Crystal	Symmetry	Functional	Theoretical widest band gap in the vicinity of the Fermi level [eV]	Theoretical energy separation between the highest filled and lowest empty states [eV]
B2PSb	R3m, #160	r²SCAN-L	0.518	0.518